Computed values

We ran HSE06-D3(BJ)//r2SCAN+rVV10 on MoO2Cl2 adsorbed on a full inhibitor layer of ethanol (bound by EtOH + OH* → C2H5O* + H2O; 5.4 per nm²), less one molecule per cell, on a-Al2O3 with a surface OH coverage of 7.2 per nm² (1.11 nm² cell) (remark: not checked against measurements; one patch of a glass that a learned potential made; the slab has a lower form) and found that its E_ads of the molecule (negative = bound) is -0.94 eV.
We ran transition-state theory on r2SCAN+rVV10 on the reaction Si-N + CH3OH → Si-OCH3 + H-N of one molecule with one Si-N bond in hydrogenated amorphous silicon nitride (SiN:H) with 20% H (modelled as Si44N62H26) (at one 1.76 Å bond picked as typical, with the attacked Si bonded to 4 N, and the leaving N to 1 H and 2 Si at angles of 103° and 121° to the bond) (remark: not checked against measurements; the glass is a bond-switching model; other bonds change too; includes the molecule's move from another atom, where it may react more easily; the attacked bond doesn't fully break; no tunnelling or back reaction) and found that its log10(A/s⁻¹) at 25 °C (ZPE term included in A) is 13.4, its log10 rate coefficient (s⁻¹, molecule already at the bond, 400 °C) is -0.1, its log10(A/s⁻¹) at 400 °C (ZPE term included in A) is 12.9, its log10 rate coefficient (s⁻¹, molecule already at the bond, 900 °C) is 5.3 and its log10(A/s⁻¹) at 900 °C (ZPE term included in A) is 12.7.
We ran HSE06//r2SCAN+rVV10 on the (0001) face of low quartz (SiO2), initially adsorbate-free and closed by Si–O–Si linkages, with HBr adsorbed to an areal density of 7.0 nm⁻² (1.44 nm² cell) (remark: a rebuilt layer, which a real surface needn't reach) and found that its VBM of the upper half of the slab vs. vacuum is -7.50 eV and its LUMO level of the upper half of the slab relative to vacuum is -2.50 eV.
We ran DFT (r2SCAN) on a Ga atom (bonded to 4 O; 3.03 Å from the defect) at interstitial H (charge -1; as H on metal; nearest metals In at 1.8 Å, Zn at 2.0 Å, Ga at 2.9 Å, Ga at 3.0 Å and Ga at 3.2 Å) in amorphous form of InGaZnO4 (remark: not checked against measurements; a learned potential made the glass; usually not the lowest form at this charge; includes a lasting rearrangement of the glass; without the cell's charged background, about 0.2 eV higher per unit of positive charge; with the core hole its sign may differ) and found that its Ga 1s BE shift (initial state only) vs. mean Ga BE of the defect-free film is -0.38 eV and its initial-state Ga 1s core-level binding energy shift relative to the same atom in the defect-free structure is -0.06 eV.
We ran RPBE on RuAl (CsCl structure) Σ3 (112)[1-10] STGB containing Ta substituted for Ru (1.15 solute atoms per nm²) (remark: not checked against measurements) and found that its E_seg (best site, relative to the matching site in bulk RuAl, negative if bound) is -0.68 eV.
When the Σ17 (530)/[001] symmetric tilt GB in a bcc Nb bicrystal is calculated with DFT (r2SCAN) (remark: not checked against measurements; may depend on the cell's size), the work of separation W_sep to relaxed, clean crystal surfaces is 3.66 J m-2.
We ran harmonic transition-state theory on RPBE//rev-vdW-DF2 on CHC* dissociation into CH* and C* on Rh(211) and found that its lg(k_fwd/s⁻¹) at 200 °C is -2.1, its lg(k_fwd/s⁻¹) at 300 °C is 0.6, its lg(k_fwd/s⁻¹) at 400 °C is 2.5 and its log10 of the backward rate constant in site⁻¹ s⁻¹ at 300 °C and unit coverages is 0.8.
We ran harmonic transition-state theory on r2SCAN+rVV10//rev-vdW-DF2 on splitting of SiCl2CH3* into co-products CH3* and SiCl2* on the (0001) face of ruthenium (remark: the same calculation in rev-vdW-DF2 missed its lab check on barriers) and found that its lg(k_fwd/s⁻¹) at 200 °C is 5.1, its lg(k_fwd/s⁻¹) at 300 °C is 6.4, its lg(k_fwd/s⁻¹) at 400 °C is 7.2 and its log10 of the backward rate constant in site⁻¹ s⁻¹ at 300 °C and unit coverages is 5.0.
We ran r2SCAN-D4/SMD//B3LYP-D4 on Ge(GeH3)2(SiH3)-H + OH⁻ (aqueous Ge-H cleavage, SiGe cluster model) (3 further explicit waters, etchant at 1 mol/L, direct path with no adduct) (remark: this method missed its lab check; ωB97M-V's barriers for Ge and SiGe are far above those from measured etch rates) and found that its activation free energy at 25 °C (largest rise from the reactants or any earlier minimum) is 123.1 kJ/mol and its log10 of the pseudo-first-order Eyring rate constant per bond in s⁻¹ at 25 °C and 1 mol/L etchant is -8.8.
When the bimolecular gas-phase abstraction step OH + GeH4 → H2O + GeH3 is calculated with ωB97X-D3(BJ), the new O–H bond length in the second product is 0.96 Å, the MBO(O–H) for the new bond in the second product is 1.00 and the net charge on O in the second product from Hirshfeld population analysis is -0.33 e.
When the breakup of the free negative ion PdS⁻ into atomic palladium and S⁻ is calculated with ωB97M-V//ωB97X-D3(BJ) (remark: not checked against measurements; unsure, as CCSD(T) disagrees), the 0 K dissociation energy is 2.07 eV.
We ran r2SCAN ΔSCF on r2SCAN+rVV10 geometries on a C atom (in C2H6N; bonded to 3 H and N; one of 2 alike) of the adsorbed product of the step Ta(NMe2)5 → Ta(NMe2)4* + NMe2* on pristine Mo(110) (coverage 0.89 per nm²) (remark: not checked against measurements; the product may have lower forms) and found that its C 1s XPS chemical shift vs. C bonded to 3 H and N in gas-phase Ta[N(CH3)2]5 (adsorbate-free surface work function added) is -0.34 eV, its initial-state part of the C 1s shift (relative to C bonded to 3 H and N in gaseous Ta(NMe2)5, after adding the adsorbate-free surface's work function) is 1.95 eV and its final-state (screening) part of the C 1s shift (relative to C bonded to 3 H and N in gaseous Ta(NMe2)5, after adding the adsorbate-free surface's work function) is -2.29 eV.
We ran hybrid DFT (HSE06) on W_Hf in monoclinic hafnium dioxide in P2_1/c (net spin 0 μB at charge +2 and 1 μB at charge +1) (remark: such energies were too low in their lab check) and found that its vertical emission energy for radiative electron capture at charge state +2 is 1.98 eV and its vertical electron photoionization energy of the defect in charge state +1 is 3.82 eV.
We ran optB88-vdW//r2SCAN+rVV10 on the reaction [C4H7O]* + HfCl4 → Cl* + [C4H7O]HfCl3* at a full inhibitor layer of butanal (bound by butanal → C4H7O* + ½ H2; 6.1 per nm²), less one molecule per cell, on bare Co(0001) surface (1.47 nm² cell) (remark: not checked against measurements; the reference layer relaxed to a lower form) and found that its ΔE_rxn (separated reactants → adsorbed products) is -0.98 eV.
We ran HSE06-D3(BJ)//r2SCAN+rVV10 on the reaction O-H* + RuO4 → O* and (RuO4·H)* on Cu2O(100) with 5.6 bridging OH per 100 Å² (model for the native oxide on copper) (1.43 nm² cell) (remark: r2SCAN+rVV10 missed its lab check on barriers; its electronic state is in doubt) and found that its transition-state energy relative to the separated reactants is -0.85 eV.
When the Σ13 (111) twist grain boundary in diamond-cubic Si is calculated with hybrid DFT (HSE06) (remark: from thin grains and few k-points, so it can be tenths of an eV off), the calculated energy gap is 1.43 eV, the highest occupied level relative to the bulk VBM is -0.11 eV and the lowest empty level relative to the bottom of the bulk conduction band is 0.18 eV.
When the gas-phase ligand exchange SiH3N(CH3)2 + AlH(CH3)2 → SiH4 + Al(N(CH3)2)(CH3)2 is calculated with ωB97X-D3(BJ), the molar reaction entropy Δ_rS at T = 298 K and p = 1 bar is -39.6 J/(mol K) and the ΔZPVE from reactants to products is 1.2 kJ/mol.
We ran rev-vdW-DF2 on Magnéli phase tetravanadium heptoxide (remark: open d shells are described poorly without a U; only collinear orders in a small cell were searched) and found that its total magnetization per formula unit is 6 μB and its largest site-resolved magnetic moment is 1.55 μB.
We ran r2SCAN+rVV10 on the reaction O-GaMe2* + O3 → O-GaMe(OOOMe)* (oxidant's insertion; following O-H* + GaMe3 → O-GaMe2* + CH4; the grafted Ga is bonded to one O and one OH of the surface) on OH-terminated β-Ga2O3(010) with 5.8 terminal OH/nm² plus 5.8 bridging OH/nm² (1.37 nm² cell) and found that its Ga-O internuclear distance across the new bond in the optimized product structure is 1.90 Å and its C-O internuclear distance across the new bond in the optimized product structure is 1.43 Å.
We ran r2SCAN+rVV10 on single Bi atom on Te-deficient freestanding monolayer 1H-MoTe2, one Te atom removed from the top surface (where it lands from below) (remark: this method missed its lab check) and found that its out-of-plane position relative to the sheet center plane is -4.58 Å.
When the gas-phase dissociation AlMe3(AsH3) → AlMe2(AsH3) + CH3 is calculated with B2GP-PLYP-D3(BJ)//ωB97X-D3(BJ) (remark: not checked against measurements), the BDE at 0 K is 3.51 eV.
When the reaction N-H* + WCl5 → N-WCl4* + HCl on a-Si3N4 with 4.3 NH2/nm² and 4.3 NH/nm² (1.16 nm² cell) is calculated with HSE06-D3(BJ)//r2SCAN+rVV10 (remark: r2SCAN+rVV10 missed its lab check on barriers; its edge-sharing tetrahedra may be unusually reactive; one patch of a glass that a learned potential made; other bonds change too; the slab has a lower form), the transition-state energy relative to the separated reactants is -1.77 eV.
When a cluster of 2 Ta atoms on pristine, unpassivated wurtzite ZnO(10-10) (lowest form found, including any reaction with the surface) is calculated with DFT (PBEsol) (remark: the same calculation in r2SCAN+rVV10 missed its lab check; it reacts with the surface, and a lower structure may well be missing), the binding energy per atom relative to isolated adatoms (positive = bound) is 0.96 eV, the per-atom energy with the bulk metal as zero is -0.57 eV and the E_b = (E_slab + n E_atom − E_cluster/slab)/n is 9.50 eV.
We ran RPBE on H2S adsorbed on bare Ti(0001) (coverage 0.84 per nm², reacted: split into S (on Ti) and 2 × H (on Ti), 2 S-H bonds opened) (remark: the same calculation in r2SCAN+rVV10 missed its lab check; the slab's magnetism is unchecked; other products may be lower) and found that its reactive chemisorption energy, gas-phase reference (negative = exothermic) is -5.01 eV.